{"formula": "indium aluminum arsenide In3AlAs4", "sg": "P-43m", "case": "titanium in an interstitial position, chemically ordered alloy", "xc": "hybrid DFT (HSE06)", "remark": "a lower state may be missing; spin-orbit coupling matters here, and is left out; less sure for a partly filled d or f shell; this method missed its lab check", "E(3+/2+) - E_VBM [eV]": 0.44, "E_CBM - E(3+/2+) [eV]": 0.60, "E(2+/+) - E_VBM [eV]": 0.81, "E_CBM - E(2+/+) [eV]": 0.23}
{"formula": "Cs–Re pair (neutral atoms, isolated)", "case": "lowest state identified, atoms colliding head-on, vs. initial relative kinetic energy", "xc": "scalar-relativistic CCSD(T)", "remark": "not checked against measurements; lacks spin-orbit coupling, which matters here; less sure, as one determinant describes the pair poorly", "classical turning point at 3 eV [Å]": 2.179, "classical turning point at 10 eV [Å]": 1.849}
{"formula": "the reaction Ir(CH2CHCH2)(CO)* → Ir(CO)* + CH2CHCH2* on Ir(211)", "xc": "harmonic transition-state theory on rev-vdW-DF2", "remark": "this method missed its lab check on barriers", "log10 of the forward rate constant in s⁻¹ at 200 °C": 11.3, "log10 of the forward rate constant in s⁻¹ at 300 °C": 11.5, "log10 of the forward rate constant in s⁻¹ at 400 °C": 11.7, "log10(k_rev/s⁻¹) at 300 °C, per site at unit coverages": 8.0}
{"formula": "H-covered Ni(110) at a coverage of 1.5 H atoms/nm², starting from the clean surface", "case": "reaction H(g) → H(surface), in-plane supercell area: 0.68 nm2", "xc": "RPBE//r2SCAN+rVV10", "remark": "r2SCAN+rVV10 missed its lab check; its electronic state is in doubt", "average reaction energy from zero to this coverage [eV]": -2.42}
{"formula": "the gas-phase reaction MoCl5 + Si(NH2)4 → Mo(NH2)Cl4 + SiCl(NH2)3", "case": "second reactant: a molecular model of an amino group; surface modeled: silicon nitride", "xc": "transition-state theory with Eckart tunneling on ωB97M-V//ωB97X-D3(BJ)", "remark": "not checked against measurements; a lower saddle may exist; overstated, as the saddle lies below the reactants", "log10(k∞/k_coll) at 100 °C": -6.2, "log10(k∞/k_coll) at 200 °C": -6.3, "log10(k∞/k_coll) at 300 °C": -6.4, "log10(k∞/k_coll) at 400 °C": -6.4}
{"formula": "InGaZnO4 in a low-density amorphous state at 5.53 g/cm³", "case": "In atom (bonded to 6 O at 2.06 to 2.26 Å), undefected host, quenched structure no. 3", "xc": "LAK on r2SCAN geometries", "remark": "such values missed their lab check, which had only other elements; a learned potential made the glass", "¹¹⁵In quadrupolar coupling constant C_Q [MHz]": 168}
{"formula": "rock-salt MgO", "case": "magnesium-site boron, charge 0, spin 1/2, about C3v symmetry, nucleus: Mg with 6 O at 2.05 to 2.38 Å, 3.89 Å from the atom with the most spin, mean of 3 alike", "xc": "r2SCAN on HSE06 geometries", "remark": "the isotropic part lacks core polarization", "isotropic hyperfine constant a(²⁵Mg) [MHz]": -3.13, "²⁵Mg axial hyperfine parameter b (A∥ = a + 2b) [MHz]": -0.18}
{"formula": "amorphous In-Ga-Zn oxide (In:Ga:Zn = 3:1:2)", "case": "Ga atom (bonded to 4 O; 3.80 Å from the defect) at an O vacancy holding one H (charge -1; as H on metal; the missing O was bonded to 3 In; nearest metals In at 1.5 Å, In at 2.2 Å, Ga at 2.5 Å, In at 2.7 Å and In at 3.5 Å)", "xc": "LAK on r2SCAN geometries", "remark": "such values missed their lab check; a learned potential made the glass; it may ionize in a larger cell; metals trap two of the electrons, and in HSE06 such forms are almost never as stable as charge +1; includes a lasting rearrangement of the glass; the sign means little, as η is near 1", "NQCC C_Q for Ga-71 [MHz]": 17.9}
{"formula": "CCHCHCHCC on Rh(211)", "xc": "rev-vdW-DF2", "smallest bond length between C of the adsorbate and Rh of the surface [Å]": 1.98, "maximum C–C bond distance in the adsorbate [Å]": 1.44, "maximum C–H bond distance in the adsorbate [Å]": 1.10}
{"formula": "Ni at the coincidence interface between Cu(111) and bcc Ta(110)", "case": "substituting on the most compressed Cu site, one solute atom per 0.78 nm², matched at 14:10 surface cells, rotated by 10.2°, Ta strained by 3.1% and -2.7%", "xc": "DFT (r2SCAN)", "remark": "not checked against measurements; an idealized interface, with no sites tried inside the Ta", "dopant or impurity segregation energy, bulk Cu substitutional site as zero (negative if trapped) [eV]": 0.01}
{"formula": "the reactant complex of the gas-phase ligand exchange Rh(acac)(cod) + BH3 → RhH(cod) + BH2OC(CH3)(CHC(CH3)(O))", "case": "singlet; acac: acetylacetonate, cod: 1,5-cyclooctadiene", "xc": "ωB97X-D3(BJ)", "S − S(separated reactants) at 298 K and 1 bar [J/(mol K)]": -145.9, "d(C–B) of the additional bond between the reactants [Å]": 1.76, "Mayer bond order (MBO) of the additional C–B bond linking the reactants": 0.63, "sum of Hirshfeld charges on the atoms of the first reactant [e]": 0.41}
{"formula": "Ni-Al compound NiAl", "sg": "Pm-3m", "case": "interstitial argon (Ar_i) diffusion, exposed to argon at 1 bar, assuming the solute remains dilute and no compound precipitates", "xc": "PBEsol + harmonic transition-state theory on rescaled r2SCAN geometries and vibrations", "remark": "not checked against measurements; the small cell strains the interstitial, raising its energy; the small cell strains the saddle, raising its energy", "common logarithm of the permeability coefficient in atoms per metre per second at 100 °C": -134.2, "common logarithm of the permeability coefficient in atoms per metre per second at 400 °C": -67.5, "common logarithm of the permeability coefficient in atoms per metre per second at 800 °C": -36.6}
{"formula": "amorphous HfO2 with 6.7 OH/nm²", "case": "reaction Ru(tmm)(CO)3 → Ru(tmm)(CO)2* + CO (Ru(tmm)(CO)3 = tricarbonyl(trimethylenemethane)ruthenium) at a full inhibitor layer of butanethiol (bound by BuSH + OH* → C4H9S* + H2O; 3.3 per nm²), 1.19 nm² periodic slab model", "xc": "ωB97M-V//r2SCAN+rVV10", "remark": "not checked against measurements; a structure isn't fully relaxed; from a constrained structure, not a true saddle; one patch of a glass that a learned potential made", "ETS − E(separated reactants) [eV]": 2.99, "barrier height measured from the adsorbed state [eV]": 3.78, "shift of the transition-state energy by the inhibitor, inhibited less uninhibited surface, each at its best site [eV]": 2.28}
{"formula": "amorphous In-Ga oxide (In:Ga = 3:1)", "case": "O atom (bonded to 3 In and 1 Ga at 1.95 to 2.30 Å), defect-free, quenched sample 4", "xc": "LAK on r2SCAN geometries", "remark": "such values missed their lab check; a learned potential made the glass", "¹⁷O quadrupolar coupling constant C_Q [MHz]": -2.08}
{"formula": "a-Ga-Zn-O (cation ratio Ga:Zn = 1:1)", "case": "Ga atom (neighbours O at 1.86, 1.92 and 1.93 Å; nearest metal Zn at 2.87 Å; 1.84 Å from the defect) with the most spin in its sphere at an O vacancy holding one H (charge 0; as H on metal; the missing O was bonded to 2 Ga and 2 Zn; nearest metals Ga at 1.8 Å, Ga at 1.8 Å, Zn at 2.3 Å, Zn at 2.3 Å and Zn at 3.5 Å)", "xc": "LAK on r2SCAN geometries", "remark": "a learned potential made the glass; this form is never the stable one in HSE06", "s contribution to the local spin moment in the PAW sphere [electrons]": 0.154, "p-orbital spin population in the atom's PAW sphere [electrons]": 0.099, "local d spin magnetization in the PAW sphere [electrons]": 0.007}
{"formula": "wurtzite AlN with Sc on 41.7% of the cation sites", "case": "(0001) film at -1% biaxial strain, one quasi-random Al28Sc20N48 cell, single domain", "xc": "r2SCAN+rVV10", "remark": "not checked against measurements; functionals disagree widely", "piezoelectric charge constant d33,f of a clamped film, perpendicular to the film plane [pm/V]": 12.30}